First-principles data

We ran r²SCAN+U+rVV10 on CoMn2O6 [C2/m] and found that its average on-site harmonic force constant for cobalt is 515 N/m, its average on-site harmonic force constant for manganese is 459 N/m and its average on-site harmonic force constant for oxygen is 253 N/m.

We ran r²SCAN+rVV10 on potassium tetrabromoindate (KInBr4) [Pnna] and found that its average on-site harmonic force constant for potassium is 25 N/m, its average on-site harmonic force constant for indium is 178 N/m and its average on-site harmonic force constant for bromine is 64 N/m.